DFT results

VMo$_{4}$GeSi$_{2}$ (I4/mcm), (101) slab, film 6.5 angstroms in thickness; DFT-HSE06 (remark: doubtful: it includes the strain energy of another functional's geometry); surface energy: 2.3 J/m^2